Sc3Si5 contact to 3 × 10²⁰ cm⁻³ doped Si with Ca first and 3/3 B in atomic plane 2; LDA; n-type SBH: 0.558 eV; work of separation W_sep: 2.45 J m-2; depth of the Fermi level EF inside the slab's energy bands: 0.085 eV; log₁₀ ρc (p-type): -9.23 Ω cm²